We ran LAK on r2SCAN geometries on a Zn atom (bonded to 5 O; 2.83 Å from the defect) at an O vacancy (charge +2; the missing O was bonded to 1 In, 1 Ga and 1 Zn; nearest metals Zn at 2.3 Å, Zn at 2.8 Å, Ga at 3.0 Å, Ga at 3.0 Å and In at 3.2 Å) in amorphous InGaZnO4 (cooled at 3 K/ps) (remark: such values missed their lab check; a learned potential made the glass) and found that its C_Q(⁶⁷Zn) is 12.2 MHz.